Simulation summary

Within DFT (r2SCAN), LaIr2Zn2 (I4/mmm) is found to have a DOS near EF (about ±0.2 eV) of 0.498 states/eV per atom.